First-principles data

Task: estimate the DFT (r2SCAN) result for the bound B–vacancy pair, with the vacancy on the N site, in Ti2N (P42/mnm) (B adjacent to 6 Ti).
Answer: Bader charge of B -2.33 e and Bader volume of B 16.3 Å³

Q: What does DFT (r2SCAN) give for a nitrogen-site vacancy neighboring interstitial hydrogen in zinc-blende BN (charge +2, atom: B with 3 N at 1.48 Å, 1.8 Å from the defect) (remark: the H fills the vacancy)?
A: The Bader charge of B (ground state) is 2.16 e and the change in the Bader charge of B (from the perfect crystal) is -0.03 e.

Q: What does DFT (r2SCAN) give for a boron-for-silicon substitution neighboring interstitial potassium in α-quartz SiO2 (charge 0, atom: B with 4 O at 1.43 to 1.53 Å, part of the defect)?
A: The Bader charge of B (ground state) is 2.42 e.

Q: What does r2SCAN on r2SCAN+rVV10 geometries give for a B atom (bonded to 3 H, and to O of the surface) of intact adsorbed BH3 on OH-terminated m-HfO2(-111) (terminal OH: 2.3 nm⁻², bridging OH: 2.3 nm⁻²) (0.76 nm⁻² coverage)?
A: The Bader charge of B (ground state) is 1.92 e, the Bader charge of B (with the core hole, counting its charge) is 0.43 e and the adsorbate's gain of Bader electrons with the core hole (which overstates the charge transfer) is 0.49.

Task: estimate the r2SCAN on r2SCAN+rVV10 geometries result for a B atom (in BCl2; bonded to 2 Cl, and to O of the surface) of reacted BCl3 (split into BCl2HO (with OH from the slab, with no bond to the surface) and Cl (on Ge)) on Ge(100)-(2×1), with one OH and one H on each dimer, and every OH on the same side of the row (coverage 0.78 per nm²) (remark: other products may be lower).
Answer: Bader charge of B (ground state) 2.18 e

Task: estimate the r2SCAN on r2SCAN+rVV10 geometries result for a B atom (in BCl2; bonded to 2 Cl, and to 3 Co of the surface) of the adsorbed product of the step BCl3 → BCl2* + Cl* on clean Co(0001) surface (1.19 nm⁻² coverage) (remark: the product may have lower forms).
Answer: Bader charge of B (ground state) 0.94 e, Bader charge of B (with the core hole, counting its charge) -0.18 e and adsorbate's gain of Bader electrons with the core hole (which overstates the charge transfer) 1.30

Task: estimate the DFT (r2SCAN) result for a boron-for-beryllium substitution neighboring a boron-for-beryllium substitution in alpha-BeO (charge -2, atom: B with 2 O at 1.44 to 1.60 Å, 1 B at 1.53 Å and 1 Be at 2.09 Å, part of the defect) (remark: leaves out electrons in basins with no nucleus).
Answer: Bader charge of B (ground state) 1.07 e

Q: What does r2SCAN on r2SCAN+rVV10 geometries give for a B atom (in BCl2; bonded to 2 Cl, and to Si of the surface) of reacted BCl3 (split into BCl2 (on Si) and Cl (on Si)) on bare Si(111), with adatoms and rest atoms (2×2) (0.65 nm⁻² coverage) (remark: the real surface's full reconstruction is left out; other products may be lower)?
A: The Bader charge of B (ground state) is 0.82 e.